Calculated properties

When an ordered monolayer of the carboxylic acid C13H26O2 (R-COOH → RCOO* + H*, R = dodecyl, H* on a surface anion) on unmodified GaN (10-10) surface is calculated with BEEF-vdW on rev-vdW-DF2 geometries (remark: not checked against measurements; a small difference, which magnifies errors), the energy change per molecule added on taking the packing density from 2.43 to 3.04 per nm² (negative if energy is released) is -4.3 eV and the energy change per molecule added on taking the packing density from 3.04 to 4.06 per nm² (negative if energy is released) is -2.5 eV.